Computed values

At the DFT-r2SCAN level, a nitrogen atom occupying an oxygen lattice site in CrO<sub>2</sub>Sn (R-3m) (substitution level 1/14) (remark: doubtful) shows a total magnetic moment per cell of 20.82 μB.